* bare (110) face of GaAs, C atom (in C6H18HfN3; bonded to 3 H and N; one of 6 alike) of the adsorbed product of the step Hf(NMe2)4 → Hf(NMe2)3* + NMe2*, surface coverage 0.74 nm⁻²: r²SCAN ΔSCF on r²SCAN+rVV10 geometries (remark: not checked against measurements; the product may have lower forms) core-level C 1s binding-energy shift (relative to C bonded to 3 H and N in gaseous Hf(NMe2)4) -0.33 eV, initial-state part of the C 1s shift (relative to C bonded to 3 H and N in gaseous Hf(NMe2)4) 1.38 eV, final-state (screening) part of the C 1s shift (relative to C bonded to 3 H and N in gaseous Hf(NMe2)4) -1.71 eV
* bare Co(0001) slab, reaction Mo(MeCp)(CO)2(NO) → O* + C8H7MoNO2* (Mo(MeCp)(CO)2(NO) = dicarbonyl(methylcyclopentadienyl)(nitrosyl)molybdenum), supercell area of 0.84 nm²: r²SCAN+rVV10 (remark: this method missed its lab check on barriers; other bonds change too) activation barrier (from the adsorbed state) 0.60 eV, transition-state energy (relative to the separated reactants) -2.65 eV
* bare (110) face of RuAl, surface Al atom (bonded to 6 Ru and Al, and to N and Si of the adsorbate; 0.2 Å above the adsorbate-free surface's top heavy atom) beside reacted SiH3(NEt2) (split into C4H11NSi (on Al and Ru) and 2 × H (on Ru)), surface coverage 1.00 nm⁻²: r²SCAN ΔSCF on r²SCAN+rVV10 geometries (remark: its lab check passed, but had no case like this; other products may be lower) core-level Al 2p3/2 binding-energy shift (relative to the substrate's own line) 0.65 eV, initial-state part of the Al 2p3/2 shift (relative to the substrate's own line) 0.70 eV, final-state (screening) part of the Al 2p3/2 shift (relative to the substrate's own line) -0.05 eV
* aqueous conversion of [Al(C2H3O2)3(H2O)3] (octahedral, singlet, ligand bound by 3 carboxyl O) to [Al(C2H3O2)3(H2O)2] (octahedral, singlet, ligand bound by 4 carboxyl O), balanced by liquid water; ligand, in any protonation state: acetate: ωB97M-V/SMD//B3LYP-D4 with no outer waters (remark: not checked against measurements) standard Gibbs energy change at 25 °C 3.0 kJ/mol
* hydroxylated wurtzite ZnO(0001), with 5.6 bridging OH per nm², S atom (in C2H5S; bonded to C, and to 2 Zn of the surface) of the adsorbed product of the step OH* + EtSH → SEt* + H2O, coverage 0.92 per nm²: HSE06 ΔSCF on r²SCAN+rVV10 geometries (remark: not checked against measurements; the slab has an unscreened polarization field; the product may have lower forms) core-level S 2p3/2 binding-energy shift (relative to S bonded to H and C in gaseous EtSH) -3.78 eV
* diamond-cubic germanium in #227, Fe_i center, +1 charge state with 3 unpaired e⁻: r²SCAN + T-matrix (remark: not checked against measurements; leaves out scattering by the defect's spin or reorientation; rough, as its electronic state depends on the k-points; rough, as an atom is too loosely held to be harmonic) resonant phonon-scattering frequency 1.0 THz
* gas-phase dissociative ionization e⁻ + Si(OEt)3 → Si(OEt)2 + OEt⁺ (rearranged) + 2 e⁻: B2GP-PLYP-D3(BJ)//ωB97X-D3(BJ) (remark: not checked against measurements) thermochemical threshold energy at 0 K 9.14 eV
* an N vacancy near the interface of SiO2 on Si3N4, 6.2 Å into the amorphous Si3N4 from interface 2, at a site bonded to 3 Si, Fermi level at the VBM of amorphous Si3N4, against N2 molecules: HSE06 (remark: one site in one model; a nearby site is lower; a lower state of another sort isn't counted; not checked against measurements) formation energy (charge +1) 2.20 eV
* RuCp2 adsorbed on bare amorphous InGaZnO4, undissociated, 0.86 molecules/nm²: RPBE-D3//r²SCAN+rVV10 (remark: not checked against measurements; one small patch, and a learned potential made the glass; a bond of the surface opens) adsorption energy (negative if bound) -1.67 eV
* (2×1)-reconstructed Si(100) carrying one H on every dimer atom, etch step F2(g) → F (on a further Si) + F (on a further Si), with the surface's Si-Si parted (the first reaction of F2 near the Si-Si dimer bond of (*O)2(*SiH)SiH; O inserted in two of its back bonds), cell area 1.18 nm²: r²SCAN+rVV10 (remark: this method missed its lab check on barriers; another bond may react more easily; no saddle was found) activation barrier (from the start of the path) 0.00 eV
* cadmium-doped ZnO, rocksalt phase, doping level 50% of cation sites, zero pressure, one Zn24Cd24O48 SQS: r²SCAN+rVV10 (remark: an electronic state is unsure) mean Bader charge of Zn 1.31 e, mean Bader charge of Cd 1.25 e, mean Bader charge of O -1.28 e
* CH3CH(CH3)OH* on F-precovered Ir(111), 11.6 F nm⁻², A = 1.03 nm²: rev-vdW-DF2 net Bader charge on the adsorbate 0.42 e, work function change on adsorption -1.51 eV, highest harmonic wavenumber of the adsorbate 3165 cm-1
* the gas-phase ion-pair formation e⁻ + CF3CO → CF3C⁺ (rearranged) + O⁻ + e⁻, parent molecule: trifluoroacetyl radical: PBE0-D3(BJ)//ωB97X-D3(BJ) (remark: not checked against measurements) thermochemical threshold energy at 0 K 15.10 eV
* amorphous 2:2:1 indium-gallium-zinc oxide, O atom (bonded to 3 In at 2.07 to 2.12 Å), pristine, quenched model 2: r²SCAN with semicore states (remark: such values missed their lab check; a learned potential made the glass) quadrupole coupling C_Q of ¹⁷O 2.72 MHz
* CH3C(O)2CHC(CH3)O* → CH3C(O)2CHC(CH2)O* + H* on Ru(10-15): RPBE//rev-vdW-DF2 (remark: not checked against measurements) reaction energy (each species adsorbed separately) -0.52 eV
* amorphous oxide of In and Ga in the atomic ratio 1:1, random atom, defectless: HSE06 ΔSCF on r²SCAN geometries (remark: not checked against measurements; a learned potential made the glass) core-level Ga 2p binding-energy shift (relative to its element's mean in the defect-free film, mean over 8 sites) 0.05 eV, core-level Ga 2p binding-energy shift (relative to its element's mean in the defect-free film, lowest of 8 sites) -0.33 eV, core-level Ga 2p binding-energy shift (relative to its element's mean in the defect-free film, highest of 8 sites) 0.30 eV, scatter (1σ) of the core-level Ga 2p binding-energy shift (over 8 sites) 0.22 eV, core-level Ga 2p binding-energy shift (relative to its element's mean in the defect-free film, mean over the 5 sites where it's bonded to 4 O) 0.18 eV, core-level Ga 2p binding-energy shift (relative to its element's mean in the defect-free film, mean over the 3 sites where it's bonded to 5 O) -0.17 eV